{"compound": "GaP", "system": "at a pressure of 8 GPa", "method": "WC", "hole mass (harmonic mean over directions) [m_e]": 0.227, "experimental value": "GaP (F-43m) at ambient pressure: hole mass 0.6 m_e (weighted average)"}
{"compound": "2H-SiC", "space_group": "P63mc", "system": "+2.25% shear strain between [0001] and [11-20]", "method": "DFT-PBE", "hole mass (harmonic mean over directions) [m_e]": 0.683, "energy relative to the unstrained cell [meV/atom]": 2.512, "shear stress [GPa]": 3.405, "experimental value": "unstrained SiC (α, hexagonal, P63mc): hole mass 1 m_e"}
{"compound": "TeZn", "system": "-0.5% equibiaxial strain in (110)", "method": "rSCAN", "hole mass (harmonic mean over directions) [m_e]": 0.226, "energy relative to the unstrained cell [meV/atom]": 0.623, "mean in-plane stress, positive in tension [GPa]": -0.513, "experimental value": "unstrained TeZn (zincblende, F-43m): hole mass 0.6 m_e"}
{"compound": "GaAl2PSb2", "space_group": "Cm", "method": "DFT-PBE", "remark": "doubtful", "hole mass (harmonic mean over directions) [m_e]": 0.162}
{"compound": "AlN", "system": "biaxially strained by +2% in the (0001) plane, cell otherwise fixed", "method": "r2SCAN+rVV10", "hole mass (harmonic mean over directions) [m_e]": 0.659, "energy relative to the unstrained cell [meV/atom]": 13.51, "mean in-plane stress, positive in tension [GPa]": 10.18}
{"compound": "AsGa", "system": "under uniaxial strain of +3% in the [001] direction, other dimensions fixed", "method": "GLLB-SC", "hole mass (harmonic mean over directions) [m_e]": 0.063, "experimental value": "unstrained AsGa (F-43m): hole mass 0.5 m_e (averaged)"}
{"compound": "HfPtSi", "space_group": "F-43m", "system": "+2.4% biaxial strain in the (001) plane", "method": "DFT-PBEsol", "hole mass (harmonic mean over directions) [m_e]": 0.392, "shear modulus (Hill average) [GPa]": 67.37, "Young's modulus (Hill average) [GPa]": 177.0, "energy relative to the unstrained cell [meV/atom]": 14.39, "mean in-plane stress, positive in tension [GPa]": 5.264}
{"compound": "cubic Na2Te", "space_group": "Fm-3m, No. 225", "method": "DFT-PBEsol", "hole mass (harmonic mean over directions) [m_e]": 0.618, "shear modulus (Hill average) [GPa]": 11.32, "Young's modulus (Hill average) [GPa]": 28.60, "elastic constant C11 [GPa]": 34.20, "elastic constant C12 [GPa]": 13.09}
{"compound": "rock-salt CaTe", "space_group": "Fm-3m, No. 225", "system": "at a pressure of 1 GPa", "method": "DFT-PBE", "hole mass (harmonic mean over directions) [m_e]": 0.308}
{"compound": "SeZn", "system": "+1.5% equibiaxial strain in (001)", "method": "DFT-PBE", "hole mass (harmonic mean over directions) [m_e]": 0.211, "energy relative to the unstrained cell [meV/atom]": 2.085, "mean in-plane stress, positive in tension [GPa]": 1.067, "experimental value": "unstrained SeZn (zincblende, F-43m): hole mass 0.6 m_e"}
{"compound": "rorisite (CaFCl)", "space_group": "P4/nmm", "system": "-3% biaxial strain in the (001) plane", "method": "optB88-vdW", "remark": "doubtful", "hole mass (harmonic mean over directions) [m_e]": 5.478}
{"compound": "tetragonal ordered Mg0.5Hg0.5S", "space_group": "P-4m2, No. 115", "system": "uniaxially strained by -3% along [001]", "method": "PBE+D3(BJ)", "hole mass (harmonic mean over directions) [m_e]": 0.346, "energy relative to the unstrained cell [meV/atom]": 1.694, "uniaxial stress, positive in tension [GPa]": -0.553}
{"compound": "tetragonal AlP2Sc", "space_group": "P-4m2, No. 115", "method": "DFT-PBEsol", "hole mass (harmonic mean over directions) [m_e]": 0.924, "shear modulus (Hill average) [GPa]": 10.17, "Young's modulus (Hill average) [GPa]": 29.17, "elastic constant C11 [GPa]": 113.8, "elastic constant C12 [GPa]": 39.62}
{"compound": "KInTe2", "space_group": "I4/mcm", "method": "DFT-PBEsol", "hole mass (harmonic mean over directions) [m_e]": 0.573, "shear modulus (Hill average) [GPa]": 11.73, "Young's modulus (Hill average) [GPa]": 29.25, "elastic constant C11 [GPa]": 31.95, "elastic constant C12 [GPa]": 12.45}
{"compound": "B3 BeS", "system": "uniaxially strained by +1.6% along [111]", "method": "DFT (LDA)", "hole mass (harmonic mean over directions) [m_e]": 0.454, "energy relative to the unstrained cell [meV/atom]": 2.149, "uniaxial stress, positive in tension [GPa]": 3.143}
{"compound": "cubic GePtZr", "space_group": "F-43m, No. 216", "method": "PW91", "hole mass (harmonic mean over directions) [m_e]": 0.375, "shear modulus (Hill average) [GPa]": 58.57, "Young's modulus (Hill average) [GPa]": 154.8, "elastic constant C11 [GPa]": 201.5, "elastic constant C12 [GPa]": 115.5}